Simulation summary

compound  symmetry  functional  result
CrIrBe4  F-43m  DFT-r2SCAN  interband ε2 at 0.5 eV 12; interband ε2 at 0.75 eV 18; interband ε2 at 1 eV 17; interband ε2 at 1.25 eV 13; interband ε2 at 1.5 eV 16; interband ε2 at 2 eV 16
Ta2GeC  R3m  DFT-r2SCAN  interband ε2 at 3 eV 19; interband ε2 at 5 eV 11
pyrite-type PdAs2  -  DFT-r2SCAN  interband ε2 at 0.5 eV 8.7; interband ε2 at 0.75 eV 33; interband ε2 at 1 eV 27; interband ε2 at 1.25 eV 37; interband ε2 at 1.5 eV 30; interband ε2 at 2 eV 33
Sr3Cu4Al4  I-43m  DFT-r2SCAN  interband ε2 at 3 eV 9.4; interband ε2 at 5 eV 4.4
ScTa3C4  Cmmm  DFT-r2SCAN  interband ε2 at 3 eV 11; interband ε2 at 5 eV 13
La2MnCuAs2O2  P-4m2  DFT-r2SCAN  interband ε2 at 3 eV 9.8; interband ε2 at 5 eV 6.7
BaAuZn2  Cmcm  DFT-r2SCAN  interband ε2 at 3 eV 9.8; interband ε2 at 5 eV 3.8
LaRh2GaSi  P4/nmm  DFT-r2SCAN  interband ε2 at 3 eV 13; interband ε2 at 5 eV 7.4
Sr3Pd4Zn2  C2/m  DFT-r2SCAN  interband ε2 at 0.5 eV 44; interband ε2 at 0.75 eV 27; interband ε2 at 1 eV 17; interband ε2 at 1.25 eV 15; interband ε2 at 1.5 eV 14; interband ε2 at 2 eV 14
Ru4AlSi3  I4/mmm  DFT-r2SCAN  interband ε2 at 3 eV 14; interband ε2 at 5 eV 7.4
CdGeBi2  I-42d  r2SCAN+rVV10  interband ε2 at 3 eV 14; interband ε2 at 5 eV 7.5
Sc3IrZn2  Cmmm  DFT-r2SCAN  interband ε2 at 3 eV 12; interband ε2 at 5 eV 11
Zr2ZnSi2  C2/m  DFT-r2SCAN  interband ε2 at 3 eV 16; interband ε2 at 5 eV 12
Zr3NiO  Cmcm  DFT-r2SCAN  interband ε2 at 0.5 eV 52; interband ε2 at 0.75 eV 36; interband ε2 at 1 eV 30; interband ε2 at 1.25 eV 26; interband ε2 at 1.5 eV 27; interband ε2 at 2 eV 22
Hg2Tl6Te3  P-1  r2SCAN+rVV10  interband ε2 at 3 eV 20; interband ε2 at 5 eV 3.3
Sc2Ag4In3  P-3m1  DFT-r2SCAN  interband ε2 at 0.5 eV 48; interband ε2 at 0.75 eV 47; interband ε2 at 1 eV 43; interband ε2 at 1.25 eV 45; interband ε2 at 1.5 eV 30; interband ε2 at 2 eV 20
CaMgAl3  I-4m2  DFT-r2SCAN  interband ε2 at 3 eV 20; interband ε2 at 5 eV 3.3
Ca2Rh2In  Immm  DFT-r2SCAN  interband ε2 at 0.5 eV 35; interband ε2 at 0.75 eV 31; interband ε2 at 1 eV 22; interband ε2 at 1.25 eV 25; interband ε2 at 1.5 eV 19; interband ε2 at 2 eV 13
Sr2Ag4ZnSn3  P-4m2  DFT-r2SCAN  interband ε2 at 0.5 eV 77; interband ε2 at 0.75 eV 35; interband ε2 at 1 eV 28; interband ε2 at 1.25 eV 25; interband ε2 at 1.5 eV 17; interband ε2 at 2 eV 11
MnCrN2  I-42d  DFT-r2SCAN  interband ε2 at 3 eV 13; interband ε2 at 5 eV 6.7
Y3RuIn5  P-62m  DFT-r2SCAN  interband ε2 at 3 eV 17; interband ε2 at 5 eV 8.6
Mg2PdCu  P4/mmm  DFT-r2SCAN  interband ε2 at 3 eV 6.4; interband ε2 at 5 eV 3.6
Sc2MnZn3  P6_3/mmc  DFT-r2SCAN  interband ε2 at 0.5 eV 56; interband ε2 at 0.75 eV 39; interband ε2 at 1 eV 35; interband ε2 at 1.25 eV 30; interband ε2 at 1.5 eV 21; interband ε2 at 2 eV 14
Ca2Pd2Cu  C2/c  DFT-r2SCAN  interband ε2 at 0.5 eV 57; interband ε2 at 0.75 eV 39; interband ε2 at 1 eV 24; interband ε2 at 1.25 eV 18; interband ε2 at 1.5 eV 16; interband ε2 at 2 eV 12